Computed values

compound  space group  method  remark  volume [Å³ per atom]
RuFe2Pt  P4/mmm  MACE-MPA-0 (machine-learned potential)  not the ground state  13.8
Mn2Ni4InGa  R-3m  PBEsol  -  12.4